HCOOH* → COOH* + H* on EtCp-precovered Ir(111) (1.9 EtCp/nm²), slab cell with a surface area of 1.61 nm² | rev-vdW-DF2 (remark: this method missed its lab check on clean surfaces' barriers; it binds differently on the clean surface; the clean surface's cell may differ in width) | energy of the transition state less that on the clean surface, both relative to the gas 0.03 eV
chlorinated monoclinic HfO2(-111), with 2.3 terminal Cl and 6.9 bridging Cl per nm², surface Hf atom (bonded to 4 O and 3 Cl, and to O of the adsorbate; 1.9 Å below the adsorbate-free surface's top heavy atom) beside intact adsorbed HCOOH, coverage 0.76 per nm² | PBEsol ΔSCF on r²SCAN+rVV10 geometries (remark: its lab check passed, but had no case like this; its calibration, in a metal, may not carry over; less sure for a transition metal in a compound) | core-level Hf 4f7/2 binding energy (from the vacuum level of the adsorbate-free surface, calibrated to one measured line) 23.01 eV
β-Si$_{3}$N$_{4}$(0001) slab terminated by 6.0 NH$_{2}$ and 6.0 NH per square nanometer of surface, Ru atom (in a molecule with no bond to the surface; bonded to 10 C) of intact adsorbed (2,4-dimethylpentadienyl)(ethylcyclopentadienyl)ruthenium, surface coverage 0.67 nm⁻² | PBEsol ΔSCF on r²SCAN+rVV10 geometries (remark: not checked against measurements; less sure for a transition metal in a compound) | core-level Ru 3d5/2 binding-energy shift (relative to Ru bonded to 10 C in gaseous Ru(EtCp)(dmpd)) -0.63 eV
hexagonal ZnO (P63mc) with Bi substituting for 2.78% of the Zn atoms (1.2×10²¹ cm⁻³), periodic dopants in charge state q = 0, undoped lattice parameters from r2SCAN, w/o SOC | HSE06 on r²SCAN geometries (remark: this method missed its lab check) | optical effective mass along c (undoped host with as many electrons in rigid bands) 0.435 m_e | optical effective mass perpendicular to c (undoped host with as many electrons in rigid bands) 0.453 m_e
clean (0001) surface of ruthenium, band of the W-F stretch of F bonded to W (one mode per cell) at the reacting site after the step WF6 → WF5* + F*, 1.0 nm² per periodic cell | r²SCAN+rVV10 (remark: such values missed their lab check in r2SCAN+rVV10; the product may have lower forms) | harmonic wavenumber 680 cm-1
α-cristobalite SiO2(101) with 4.9 single silanols per nm², reaction O-H* + TiCp(NMe2)3 → O-Ti(C5H5)(NMe2)2* + HNMe2 (first ligand exchange), 1.63 nm² cell | r²SCAN+rVV10 | change in the cell's outward dipole (after the step, with any gaseous product gone, from the surface before the step) 0.39 e Å
wurtzite AlN co-doped with Zn (8.33% of cation sites) and Zr (8.33% of cation sites), (0001)-oriented film at +3% biaxial strain, single Al$_{40}$Zn$_{4}$Zr$_{4}$N$_{48}$ special quasirandom structure, lowest unconstrained polarization-switching path found for 48 formula units | r²SCAN+rVV10 (remark: not checked against measurements) | switching barrier 67.5 meV per formula unit
Mg:ZrO$_{2}$, tetragonal P42/nmc, 3.12% cation-site substitution with 1.56% compensating and 3.12% additional uncompensated O-site vacancies, unstressed, disorder represented by a single Zr$_{31}$MgO$_{61}$ quasirandom cell | r²SCAN+rVV10 | mean Born effective charge of Mg 2.39 e | mean Born effective charge of Zr 5.30 e | mean Born effective charge of O -2.73 e
clean AlN(0001) slab with Al adatoms in 2×2 periodicity, reaction NH2N(CH3)2(g) → NH2* + N(CH3)2* (dissociative adsorption; NH2 goes to the Al rest atom and N(CH3)2 to the Al adatom) at an adatom and the nearest rest atom (bare Al and bare Al), A$_{cell}$ = 1.00 nm² | HSE06-D3(BJ)//r²SCAN+rVV10 (remark: its k-points omit Γ, so the gap may be too wide) | calculated gap of the thin slab with its surface states (before the step) 1.88 eV | highest occupied level of the slab (before the step, relative to vacuum) -4.66 eV | lowest unoccupied level of the slab (before the step, relative to vacuum) -2.78 eV | calculated gap of the thin slab with its surface states (at the transition state) 0.76 eV | calculated gap of the thin slab with its surface states (with the products adsorbed) 1.31 eV
CH$_{3}$OH(ads) → CH$_{2}$OH(ads) + H(ads) on Rh(111) at an O precoverage of 11.9 nm⁻², slab cell with a surface area of 1.01 nm² | RPBE//rev-vdW-DF2 (remark: the layer rearranges into a higher form than its reference, and a lower one may exist; the barrier may be too high, as the path starts above the reactants' lowest state) | reverse activation barrier from the separately adsorbed products 0.28 eV
Y-doped 180° (010) domain wall (Y on the Hf site) in the polar orthorhombic Pca2_1 phase of Hf$_{0.5}$Zr$_{0.5}$O$_{2}$, tetragonal pattern kept, polar layers in register, cation planes ordered alternately along c, -1% biaxial strain transverse to the polar axis, charge -1, defect at (0, 0, 0) (non-polar parent cell), 1 defect per 53 Å² of wall, path with O staying inside its cation tetrahedron | PBEsol on r²SCAN+rVV10 geometries (remark: not checked against measurements; the wall slides freely from some places; uncorrected for its images' field, which can attract the wall) | highest overall climb for the wall to pass the defect (easier direction) 0.336 eV | highest overall climb for the wall to pass the defect (harder direction) 0.493 eV
an O vacancy in amorphous Ga-Zn oxide (Ga:Zn = 1:5), 150-atom sample no. 7 | HSE06 hybrid DFT (remark: a learned potential made the glass; not checked against measurements; the RPA puts such levels lower in energy) | transition level below conduction band (+2/0, between each charge's most stable site) -0.15 eV
amorphous SiOCN with 11% H (modelled as Si40O40N18C10H14), reaction Si-C + H2S → Si-SH + H-C of one molecule with one Si-C bond, at one 1.86 Å bond picked as typical, with the attacked Si bonded to 2 O, 1 N and 1 C, and the leaving C to 2 H and 2 Si at angles of 109°, 110° and 112° to the bond | r²SCAN+rVV10 (remark: barely checked against measurements; the glass is a bond-switching model; probably about 0.2 eV too low, to judge by coupled cluster on molecules) | transition-state energy (relative to the free gas and the empty glass) 2.56 eV | activation barrier (from the molecule's lowest state beside the bond) 3.20 eV
ZrSiO4 (space group I41/amd), S on O's site | G₀W₀@r²SCAN + r²SCAN relaxation energies (remark: an unsure finite-size correction; the host's gap may be too narrow; not converged with the cell's size; not checked against measurements) | transition level above valence band (+4/+2) 1.45 eV
SiHI$_{2}$(ads) on Mo$_{3}$Si(110) (Si-term., 3.0 CO/nm² preadsorbed), slab cell with a surface area of 1.35 nm² | RPBE//rev-vdW-DF2 (remark: the same calculation in rev-vdW-DF2 missed its lab check on clean surfaces) | formation energy (against HI(g), SiH4(g) and H2(g)) -2.04 eV
the gas-phase reaction V(SiMe3)Cl3 → VCl3 + SiMe3 | a collision-limit estimate on PBE0-D3(BJ) (remark: not checked against measurements) | log10 of an upper bound on the high-pressure rate constant in s⁻¹ (200 °C) 2.1 | log10 of an upper bound on the high-pressure rate constant in s⁻¹ (300 °C) 5.2 | log10 of an upper bound on the high-pressure rate constant in s⁻¹ (400 °C) 7.3
Si2H6 adsorbed on Si-terminated C54-TiSi2(111) precovered with 5.9 I per nm², 1.36 nm² cell | optB88-vdW//rev-vdW-DF2 (remark: the layer has a lower arrangement that the search missed; a rough estimate, and no saddle) | energy to press the molecule through the layer, relative to the gas 0.05 eV
TaN (tantalum nitride) (space group P$\bar{6}$2m), Re interstitial (Re$_\text{i}$) | PBEsol on r²SCAN geometries (remark: not checked against measurements; may not be converged with the cell's size) | solution energy (against bulk Re) 9.29 eV
thermal ALD of ZrSi2 on Si-terminated ZrSi2(021) (axes c < a < b) from Zr(CH3O)(MeCp)2(CH3), then Si2Cl6, then H2, doses: 10 Pa for 2 s then 100 Pa for 10 s then 100 Pa for 10 s, with 5 s purges | a mean-field microkinetic model on RPBE//rev-vdW-DF2 (worse than guessing on published processes) (remark: this model missed its lab check; the model has no sink for the precursor's carbon, so any that stays limits growth; saturation is unsure, as dense layers rebuild the surface; no growth of ZrSi2; that may be false, as this functional puts deposition too far uphill) | net Si growth per cycle (100 °C) 0.00 atoms/nm² | net Zr growth per cycle (100 °C) 0.00 atoms/nm² | net Si growth per cycle (200 °C) 0.00 atoms/nm² | net Zr growth per cycle (200 °C) 0.00 atoms/nm²
perovskite BaZrO$_{3}$ supercell of 8 formula units with 2 Zr replaced by Y and 1 O removed, lowest-energy configuration found, zero stress, space group Pmm2 | r²SCAN+rVV10 (remark: not checked against measurements) | effective coordination number of Zr 6 | largest displacement of Zr from its ideal site 0.04 Å | mean bond length of Y 2.163 Å | shortest bond of Y 2.060 Å | effective coordination number of Y 4.9 | largest displacement of Y from its ideal site 0.08 Å
In$_{2}$O$_{3}$ (amorphous), In atom (bonded to 6 O; 2.53 Å from the defect) at interstitial H (charge -1; as H on metal; nearest metals In at 2.1 Å, In at 2.2 Å, In at 2.4 Å, In at 2.5 Å and In at 3.2 Å) | r2SCAN meta-GGA (remark: not checked against measurements; a learned potential made the glass; usually not the lowest form at this charge; includes a lasting rearrangement of the glass; without the cell's charged background, about 0.2 eV higher per unit of positive charge; with the core hole its sign may differ) | initial-state In 1s binding-energy shift (relative to its element's mean in the defect-free film) 0.07 eV | initial-state In 1s binding-energy shift (relative to the same atom without the defect) 0.43 eV
a-Si$_{2}$N$_{2}$O terminated by NH$_{2}$ (1.7 nm⁻²), OH (3.4 nm⁻²) and NH (3.4 nm⁻²), C atom (bonded to 3 H and C) of intact adsorbed MeCHO, surface coverage 0.85 nm⁻² | HSE06 ΔSCF on r²SCAN+rVV10 geometries (remark: its lab check passed, but had no case like this; one small patch, and a learned potential made the glass; the surface is metastable, as it has a lower form; at best metastable, as a reacted form is lower) | core-level C 1s binding energy (from the vacuum level of the adsorbate-free surface, calibrated to one measured line) 290.22 eV
Mg-doped GaAlAs$_{2}$ (P-4m2, 3.12% of Al sites substituted, 3.4×10²⁰ cm⁻³), neutral dopants arranged periodically in an ordered alloy, fixed undoped r2SCAN cell, without spin-orbit interaction | r2SCAN meta-GGA (remark: the same calculation in HSE06 missed its lab check) | calculated change in the band gap on doping (between the host-like band edges) -0.030 eV
InAs (space group F-43m), interstitial Li at the intrinsic stacking fault on (111), charge +1 | PBEsol on rescaled r²SCAN geometries (VASP) (remark: not checked against measurements; uncertain by about 0.005 eV from the potential step across the fault) | segregation energy (on the lowest site in the fault, negative if bound, from the side of the polar fault on which the guest's energy is lower) 0.120 eV | segregation energy (on the lowest site near the fault, negative if bound, from the side of the polar fault on which the guest's energy is lower) -0.002 eV
gallium vacancy near the interface of Si$_{3}$N$_{4}$ with the two polar faces of Al$_{0.25}$Ga$_{0.75}$N, IF 1, metal-face (0001) Al$_{0.25}$Ga$_{0.75}$N against Si$_{3}$N$_{4}$, depth 5.8 Å in Al$_{0.25}$Ga$_{0.75}$N, NN: 4 N | HSE06 hybrid DFT (remark: one site in one model; this method missed its lab check) | isotropic N-14 hyperfine coupling of the atom with the most spin (charge state 0) 10.3 MHz
HfZrO4 (space group Pc), W on Hf's site next to a vacancy of O, polar orthorhombic phase, Hf and Zr in alternate (001) planes, charge -1, spin 1/2, on the O site with 1 Hf and 2 Zr at a mean 2.11 Å, about C1 symmetry, nucleus: Zr with 6 O at 2.02 to 2.27 Å, 3.1 Å from the atom with the most spin | PBEsol on HSE06 geometries (remark: hardly checked against measurements for such a metal; this charge is never the stable one; the ground state is unsure; the isotropic part lacks core polarization) | axial ⁹¹Zr hyperfine coupling b (A∥ = a + 2b) -2.45 MHz
CoSi$_{2}$ (cobalt disilicide) (space group Fm$\bar{3}$m), O interstitial (O$_\text{i}$), with one cobalt atom dislodged from its original site | r²SCAN + defect scattering theory (remark: not checked against measurements; less reliable, as a host atom has left its site; another form may be the real one; another form has nearly the same energy) | residual resistivity in the dilute limit 26.0 μΩ cm per at.%
InP (indium phosphide), P on the In site (PIn), charge 0, C3v symmetry, local vibrational mode: the highest of 6, 2-fold degenerate | r2SCAN meta-GGA | harmonic wavenumber 394 cm-1 | harmonic wavenumber (64-site cell, one k-point) 394 cm-1
(2×1) Si$_{0.5}$Ge$_{0.5}$(100) with one hydrogen atom chemisorbed on each atom of the surface dimers, etch step (*GeH)(*Si)2SiH + Cl2(g) → (*Si)2SiHCl + *GeHCl (Cl2 breaking the Si-Ge dimer bond), Si site with initial bond lengths Si–H 1.49 Å, Si–Si 2.35 and 2.36 Å, Si–Ge 2.46 Å, cleavage of the 2.46 Å bond, 1.22 nm² surface cell | HSE06-D3(BJ)//r²SCAN+rVV10 (remark: r2SCAN+rVV10 missed its lab check on barriers; a lower path may exist; for an etchant aimed at that atom, though a free one may go elsewhere; one random arrangement of the alloy) | activation barrier (from the adsorbed state) 0.54 eV | transition-state energy (relative to the separated reactants) 0.28 eV | overall barrier (largest rise from any state to a later one) 0.54 eV
O vacancy near the interface of SiO$_{2}$ on both polar faces of 4H-SiC, 2.6 Å from interface 1 on the amorphous SiO$_{2}$ side, Si-face (0001) 4H-SiC/SiO$_{2}$ interface | r2SCAN meta-GGA (remark: one site in one model; shallow levels aren't counted) | stable charge with the Fermi level at the VBM of 4H-SiC 2 e | stable charge with the Fermi level at the CBM of 4H-SiC 0.00 e
bare silicon (001) surface with a 2×1 reconstruction, band of the antisymmetric Si-Cl stretch of Cl bonded to Si (one mode per cell) at the reacting site after the step SiCl2(g) → SiCl2* (at neighbouring atoms of two dimers in one row (bare Ge and bare Ge)), 2.4 nm² per periodic cell | rev-vdW-DF2 (remark: the product may have lower forms) | mean length of the stretching bonds 2.080 Å
amorphous InZnO_x (In/Zn = 1/2), hydroxyl's O at interstitial H (charge +1) | r2SCAN meta-GGA (remark: such values missed their lab check; a learned potential made the glass; some sites aren't minima in HSE06; some sites include a lasting rearrangement of the glass) | size of the quadrupole coupling C_Q of ¹⁷O (mean over 27 sites) 5.03 MHz | size of the quadrupole coupling C_Q of ¹⁷O (lowest of 27 sites) 2.27 MHz | size of the quadrupole coupling C_Q of ¹⁷O (highest of 27 sites) 7.16 MHz | scatter (1σ) of the size of the quadrupole coupling C_Q of ¹⁷O (over 27 sites) 1.35 MHz | size of the quadrupole coupling C_Q of ¹⁷O (mean over the 3 sites where it's bonded to 2 In) 5.55 MHz | size of the quadrupole coupling C_Q of ¹⁷O (mean over the 6 sites where it's bonded to 2 In and 1 Zn) 5.06 MHz